Calculated properties

Formula & Symmetry & Case & Method & Result \\
\hline
PbSbO2I & - & (110) thin film, ~11 Å thick, indexed on the ordered crystal's axes, outermost I replaced by Br & HSE06 hybrid DFT & IP 6.40 eV \\
Mg2Pd5PtB & I4mm & - & r2SCAN meta-GGA & formation enthalpy -0.63 eV atom⁻¹ \\
CaMgAl4 & F-43m & - & r2SCAN meta-GGA & electronic DOS in a window of about ±0.4 eV centered on the Fermi energy 0.484 states/eV per atom \\
hexagonal YGaO3 & P63cm & point defect Al_Ga, site fraction 1/6 & HSE06 hybrid DFT & calculated largest energy gap near the Fermi level 4.858 eV; calculated energy separation between the highest filled and lowest empty states 4.858 eV \\